Simulation summary

MgY2NiAg (Cmmm), +3% biaxial strain in the (100) plane
functional: BLYP
energy relative to the unstrained cell: 13.24 meV/atom
mean in-plane stress, positive in tension: 2.782 GPa

Ba2SrTi3O9 (Cmmm), -1.5% uniaxial strain along [001]
functional: MACE-MPA-0+D3(BJ) (machine-learned potential)
energy relative to the unstrained cell: 2.331 meV/atom
uniaxial stress, positive in tension: -4.044 GPa

SnGeO4 (P-421m), +4.5% shear strain between [001] and [110]
functional: rigid-ion Morse (force field)
energy relative to the unstrained cell: 9.442 meV/atom
shear stress: 6.330 GPa

Ga7P6As (Imm2), -1% uniaxial strain along [100]
functional: MACE-MPA-0 (machine-learned potential)
energy relative to the unstrained cell: 0.744 meV/atom
uniaxial stress, positive in tension: -1.127 GPa

cubic BaZrO3 (Pm-3m), +2% uniaxial strain along [111]
functional: DFT-PBEsol
energy relative to the unstrained cell: 3.931 meV/atom
uniaxial stress, positive in tension: 4.292 GPa

hexagonal-diamond Ge (P63/mmc), -0.5% uniaxial strain along [11-20]
functional: revPBE
energy relative to the unstrained cell: 0.198 meV/atom
uniaxial stress, positive in tension: -0.556 GPa

ZrTi3O8 (C222), +2% uniaxial strain along [001], other dimensions held
functional: GFN1-xTB (tight binding)
energy relative to the unstrained cell: 3.179 meV/atom
uniaxial stress, positive in tension: 4.557 GPa

BiSbTe2 (P3m1), +2.4% uniaxial strain along [1-100]
functional: MACE-MPA-0+D3(BJ) (machine-learned potential)
energy relative to the unstrained cell: 2.078 meV/atom
uniaxial stress, positive in tension: 0.847 GPa

Bi2S3 (R-3m), -2% uniaxial strain along [11-20]
functional: PBEsol+D3(BJ)
energy relative to the unstrained cell: 2.266 meV/atom
uniaxial stress, positive in tension: -1.507 GPa

Zn5Se2Te3 (I-4m2), -3% uniaxial strain along [001]
functional: PET-OMat-S+D3(BJ) (machine-learned potential)
energy relative to the unstrained cell: 2.810 meV/atom
uniaxial stress, positive in tension: -1.119 GPa

MnFe2Ni9 (P-3m1), +1.5% biaxial strain in the (0001) plane, other dimensions held
functional: SevenNet-0 (machine-learned potential)
energy relative to the unstrained cell: 6.541 meV/atom
mean in-plane stress, positive in tension: 6.042 GPa

Fe2CoNiB4 (Pm), +3% biaxial strain in the (010) plane
functional: DFT-PBEsol
remark: doubtful
energy relative to the unstrained cell: 16.64 meV/atom